Calculated properties

DFT-HSE06 predicts that interstitial O in amorphous In-Ga-Zn oxide (In:Ga:Zn = 1:3:6) (at a site where it rests at charge 0 as a peroxide ion, with O bonded to Zn at 1.96 Å, Zn at 1.98 Å, and O bonded to Zn at 2.01 Å, Zn at 2.07 Å) (remark: a learned potential made the glass; not checked against measurements, and a related check on crystals missed; a single hole may be bound too weakly; one site in one model; includes a lasting rearrangement of the glass) has a (0/-) level's depth below the conduction band minimum of 0.80 eV and a (0/-) level relative to the valence band maximum of 1.92 eV. rev-vdW-DF2 predicts that Cd on B's site in free-standing monolayer h-BN (remark: the electrons may not be bound; the conduction band edge is a weakly bound state; such values missed their lab check) has a (-/2-) level's depth below the conduction band minimum of -1.40 eV.